First-principles data

With r²SCAN, we obtain for an In atom (bonded to 5 O; 3.93 Å from the defect) at an O vacancy holding two H (charge 0; as two H on metals; the missing O was bonded to 2 In, 1 Ga and 1 Zn; nearest metals Zn at 2.0 Å, Ga at 2.4 Å, In at 2.5 Å, In at 2.5 Å and Ga at 3.3 Å) in underdense amorphous InGaZnO₄ of density 4.75 g/cm³ (remark: such values missed their lab check, which had only other elements; a learned potential made the glass; the sign means little, as η is near 1) an indium-115 quadrupolar coupling C_Q of 254 MHz and an electric field gradient asymmetry parameter of 0.98.
Calculations on an In atom (neighbours O at 2.09, 2.14, 2.17, 2.20 and 2.39 Å; nearest metal Ga at 3.08 Å; 3.12 Å from the defect) at interstitial H (charge +1; as a hydroxyl; nearest metals Ga at 2.5 Å, Ga at 2.5 Å, In at 2.6 Å, Ga at 2.7 Å and In at 3.1 Å) in amorphous In-Ga-Zn-O (In:Ga:Zn = 2:2:1) with HSE06 on r²SCAN geometries (remark: such values missed their lab check, which had only other elements; a learned potential made the glass) yield an indium-115 quadrupolar coupling C_Q of 282 MHz and an electric field gradient asymmetry parameter of 0.56.
With LAK on r²SCAN geometries, we obtain for an In atom (bonded to 5 O; to 6 O without the defect; 2.63 Å from the defect) at an O vacancy (charge +2; the missing O was bonded to 2 In and 2 Ga; nearest metals Ga at 2.2 Å, In at 2.6 Å, In at 2.7 Å, Ga at 2.7 Å and Ga at 3.4 Å) in amorphous indium gallium oxide with an atomic In:Ga ratio of 2:1 (remark: such values missed their lab check, which had only other elements; a learned potential made the glass) an indium-115 quadrupolar coupling C_Q of 207 MHz.
Calculations on an In atom (bonded to 5 O; to 7 O without the defect; 2.38 Å from the defect) at interstitial H (charge -1; as a hydroxyl; nearest metals In at 2.4 Å, In at 2.5 Å, In at 2.6 Å, In at 2.8 Å and In at 3.1 Å) in In₂O₃ in the amorphous phase with r²SCAN (remark: such values missed their lab check, which had only other elements; a learned potential made the glass; the structure isn't a minimum in HSE06; metals trap two of the electrons, and in HSE06 such forms are almost never as stable as charge +1; includes a lasting rearrangement of the glass) yield an indium-115 quadrupolar coupling C_Q of -191 MHz and an electric field gradient asymmetry parameter of 0.78.
With HSE06 on r²SCAN geometries, we obtain for an In atom (bonded to 6 O; 3.84 Å from the defect) at an O vacancy holding one H (charge -1; as H on metal; the missing O was bonded to 1 Ga and 2 Zn; nearest metals In at 1.6 Å, In at 1.8 Å, Zn at 1.9 Å, Zn at 3.5 Å and In at 3.6 Å) in amorphous In-Ga-Zn oxide (In:Ga:Zn = 5:1:3) (remark: such values missed their lab check, which had only other elements; a learned potential made the glass; it may ionize in a larger cell; metals trap two of the electrons, and in HSE06 such forms are almost never as stable as charge +1) an indium-115 quadrupolar coupling C_Q of -215 MHz.
With HSE06 on r²SCAN geometries, we obtain for an In atom (bonded to 5 O; to 6 O without the defect; 3.72 Å from the defect) at interstitial H (charge -1; as H on metal; nearest metals Ga at 1.6 Å, Ga at 2.9 Å, Ga at 3.1 Å, In at 3.2 Å and In at 3.2 Å) in amorphous In-Ga-Zn-O (In:Ga:Zn = 1:4:1) (remark: such values missed their lab check, which had only other elements; a learned potential made the glass; usually not the lowest form at this charge; includes a lasting rearrangement of the glass) an indium-115 quadrupolar coupling C_Q of 334 MHz.
With HSE06 on r²SCAN geometries, we obtain for an In atom (bonded to 5 O; 3.22 Å from the defect) at an O vacancy (charge 0; the missing O was bonded to 1 In, 2 Ga and 1 Zn; nearest metals Ga at 1.5 Å, In at 1.9 Å, Zn at 2.0 Å, Ga at 2.4 Å and In at 3.2 Å) in amorphous In-Ga-Zn-O (In:Ga:Zn = 2:1:3) (remark: such values missed their lab check, which had only other elements; a learned potential made the glass) an indium-115 quadrupolar coupling C_Q of -289 MHz.
Calculations on an In atom (bonded to 6 O at 2.07 to 2.34 Å) in amorphous indium zinc oxide with an atomic In:Zn ratio of 5:1 (defect-free, quenched sample 1) with r²SCAN with semicore states (remark: such values missed their lab check, which had only other elements; a learned potential made the glass) yield an indium-115 quadrupolar coupling C_Q of 261 MHz.